r2SCAN meta-GGA gives NdTm3S6 (neodymium thulium sulfide) [No. 11] an average Bader volume of Nd of 18.6 Å³, an average Bader volume of Tm of 14.4 Å³ and an average Bader volume of S of 27.8 Å³. r2SCAN+rVV10 gives BaSrS2 (barium strontium sulfide) [No. 129] an average Bader volume of Ba of 26.7 Å³, an average Bader volume of Sr of 19.8 Å³ and an average Bader volume of S of 36.9 Å³. r2SCAN meta-GGA gives CrCoIr2 intermetallic [No. 25] an average Bader volume of Cr of 9.0 Å³, an average Bader volume of Co of 9.8 Å³ and an average Bader volume of Ir of 16.6 Å³. r2SCAN meta-GGA gives C14 Os2Y [No. 194] an average Bader volume of Y of 13.7 Å³ and an average Bader volume of Os of 20.0 Å³. r2SCAN+rVV10 predicts that K2UI8 (potassium uranium iodide) [No. 12] has an average Bader volume of K of 23.0 Å³, an average Bader volume of U of 21.7 Å³ and an average Bader volume of I of 52.7 Å³. r2SCAN meta-GGA gives Zr2FePdBi2 intermetallic [No. 122] an average Bader volume of Zr of 16.0 Å³, an average Bader volume of Fe of 16.8 Å³, an average Bader volume of Pd of 22.0 Å³ and an average Bader volume of Bi of 28.2 Å³. r2SCAN+U+rVV10 gives C4H8MnN2O6 [C2/c] an average Bader volume of N of 17.5 Å³, an average Bader volume of H of 4.3 Å³, an average Bader volume of Mn of 10.1 Å³, an average Bader volume of C of 6.1 Å³ and an average Bader volume of O of 16.4 Å³. r2SCAN meta-GGA predicts that La6NiRhIr2 intermetallic [No. 146] has an average Bader volume of La of 28.2 Å³, an average Bader volume of Ni of 26.5 Å³, an average Bader volume of Rh of 31.0 Å³ and an average Bader volume of Ir of 33.9 Å³. r2SCAN+rVV10 predicts that C14H10BrNS [P-1] has an average Bader volume of C of 10.4 Å³, an average Bader volume of H of 6.7 Å³, an average Bader volume of N of 15.2 Å³, an average Bader volume of S of 25.8 Å³ and an average Bader volume of Br of 35.9 Å³. r2SCAN meta-GGA predicts that RbNa2Si17 (rubidium sodium silicide) [No. 227] has an average Bader volume of Rb of 28.4 Å³, an average Bader volume of Na of 9.3 Å³ and an average Bader volume of Si of 20.8 Å³. r2SCAN meta-GGA gives YTaFe intermetallic [No. 129] an average Bader volume of Y of 17.9 Å³, an average Bader volume of Ta of 18.6 Å³ and an average Bader volume of Fe of 24.0 Å³. r2SCAN meta-GGA gives La5Ge4 (lanthanum germanide) [No. 62] an average Bader volume of La of 24.9 Å³ and an average Bader volume of Ge of 34.0 Å³.